{"compound": "rearranged form of bare monoclinic HfO2(001), then modified (added HCl: 11.4 per nm²)", "system": "recoil ejection of H2O from the surface, 1.796 eV center-of-mass recoil of H2O along the outward normal, with its O atom 2.31 Å below the highest atom and 1 O-Hf bond to the substrate, cell area 1.06 nm², T = 0 K, one trajectory", "method": "r²SCAN molecular dynamics", "remark": "may be off, as the trajectory didn't conserve energy well", "out-of-plane translational kinetic energy of the H2O group at time 11.8 fs [eV]": 1.62, "out-of-plane translational kinetic energy of the H2O group at time 25.3 fs [eV]": 1.21, "out-of-plane translational kinetic energy of the H2O group at time 40.3 fs [eV]": 0.80, "out-of-plane translational kinetic energy of the H2O group at time 59.8 fs [eV]": 0.46, "out-of-plane translational kinetic energy of the H2O group at time 85.3 fs [eV]": 0.26, "out-of-plane translational kinetic energy of the H2O group at time 119.8 fs [eV]": 0.16}